Simulation summary

compound  space group  system  theory  remark  result
c-silicon  -  substitutional Al dopant complexed with a substitutional Ga dopant (Al_Si–Ga_Si), charge -1, spin 1/2, about C3v symmetry, nucleus: Si with 4 Si at 2.35 to 2.36 Å, 3.71 Å from the atom with the most spin, mean of 3 alike  DD-PBE0 on HSE06 geometries  -  spin-up minus spin-down electron count in the atom's Voronoi cell 0.031 electrons
zinc-blende gallium phosphide  F4̄3m, cubic  Ga vacancy (V_Ga), charge -2, spin 1/2, about C3v symmetry, nucleus: Ga with 4 P at 2.36 to 2.37 Å, 5.93 Å from the atom with the most spin, mean of 3 alike  r²SCAN on HSE06 geometries  -  spin-up minus spin-down electron count in the atom's Voronoi cell 0.006 electrons
ferroelectric orthorhombic hafnium oxide  -  O vacancy (V_O), charge -1, spin 1/2, on the O site with 4 Hf at a mean 2.18 Å, about C1 symmetry, nucleus: Hf with 6 O at 2.08 to 2.40 Å, with the most spin  HSE  the electron may be partly the host's own  spin-up minus spin-down electron count in the atom's Voronoi cell 0.228 electrons; atomic s spin population ρs (PAW sphere) 0.001 electrons; p-projected spin magnetization within the atom's PAW sphere 0.002 electrons; d-projected spin magnetization within the atom's PAW sphere 0.169 electrons
hexagonal lanthanum oxide  P3̄m1, trigonal  F dopant on an O site (F_O), charge 0, spin 1/2, on the O site with 6 La at a mean 2.73 Å, about C3v symmetry, nucleus: La with 6 O at 2.33 to 2.79 Å and 1 F at 2.79 Å, 3.73 Å from the atom with the most spin, mean of 3 alike  DD-PBE0 on HSE06 geometries  this charge is never the stable one; the defect's images may have set the spin's place  spin-up minus spin-down electron count in the atom's Voronoi cell 0.052 electrons
α-quartz SiO2  P3221  Se on O's site, charge +1, spin 1/2, about C1 symmetry, nucleus: Si with 3 O at 1.58 to 1.59 Å and 1 Se at 2.28 Å, 2.28 Å from the atom with the most spin, mean of 2 alike  PBEsol on HSE06 geometries  -  spin-up minus spin-down electron count in the atom's Voronoi cell 0.001 electrons
β-silicon nitride  -  C dopant on a N site complexed with an O interstitial defect (C_N–Oᵢ), charge 0, spin 1/2, on the N site with 3 Si at a mean 1.74 Å, about Cs symmetry, nucleus: Si with 3 N at 1.72 to 1.73 Å and 1 C at 1.89 Å, 2.54 Å from the atom with the most spin, mean of 2 alike  HSE  -  spin-up minus spin-down electron count in the atom's Voronoi cell 0.052 electrons; atomic s spin population ρs (PAW sphere) 0.013 electrons; p-projected spin magnetization within the atom's PAW sphere 0.028 electrons; d-projected spin magnetization within the atom's PAW sphere 0.006 electrons
zinc-blende SiGe  F-43m  interstitial H, an ordered alloy, charge 0, spin 1/2, about C3v symmetry, nucleus: Si with 4 Ge at 2.40 to 2.41 Å, 6.11 Å from the atom with the most spin, mean of 3 alike  HSE  this charge is never the stable one; probably depends on the cell's size; sensitive to the k-mesh  spin-up minus spin-down electron count in the atom's Voronoi cell 0.011 electrons; p-projected spin magnetization within the atom's PAW sphere 0.004 electrons
4H-silicon carbide  -  N dopant on a C site complexed with a Si vacancy (N_C–V_Si), 4H polytype, charge -1, spin 1, on the hexagonal site of C and the quasi-cubic site of Si, about Cs symmetry, nucleus: Si with 4 C at 1.82 to 1.90 Å, 1.82 Å from the atom with the most spin, mean of 2 alike, the lower in isotropic coupling's size of 2 such  DD-PBE0 on HSE06 geometries  -  spin-up minus spin-down electron count in the atom's Voronoi cell 0.003 electrons
HZO (HfZrO₄)  Pc, monoclinic  Ga dopant on a Hf site (Ga_Hf), polar orthorhombic phase, Hf and Zr in alternate (001) planes, charge 0, spin 1/2, about C1 symmetry, nucleus: Hf with 7 O at 2.02 to 2.36 Å, 2.36 Å from the atom with the most spin  HSE  a lower, rearranged state exists  spin-up minus spin-down electron count in the atom's Voronoi cell -0.010 electrons; p-projected spin magnetization within the atom's PAW sphere -0.001 electrons; d-projected spin magnetization within the atom's PAW sphere -0.009 electrons
rutile titanium dioxide  -  Al dopant on a Ti site complexed with an O vacancy (Al_Ti–V_O), charge 0, spin 1/2, about C1 symmetry, nucleus: Ti with 6 O at 1.86 to 2.04 Å, 2.8 Å from the atom with the most spin  DD-PBE0 on HSE06 geometries  -  spin-up minus spin-down electron count in the atom's Voronoi cell 0.186 electrons
Si2N2O  Cmc21  C on N's site next to C on N's site, charge +1, spin 1/2, about C1 symmetry, nucleus: C with 3 Si at 1.82 to 1.87 Å, part of the defect and with the most spin  r²SCAN on HSE06 geometries  this charge is never the stable one  spin-up minus spin-down electron count in the atom's Voronoi cell 0.624 electrons
rutile tin dioxide  P4₂/mnm, tetragonal  Fe dopant on a Sn site (Fe_Sn), charge 0, spin 2, about D2h symmetry, nucleus: Sn with 6 O at 2.05 to 2.11 Å, 3.16 Å from the atom with the most spin, mean of 2 alike  HSE  -  spin-up minus spin-down electron count in the atom's Voronoi cell 0.007 electrons; atomic s spin population ρs (PAW sphere) 0.006 electrons; p-projected spin magnetization within the atom's PAW sphere 0.004 electrons; atomic f spin population ρf (PAW sphere) 0.001 electrons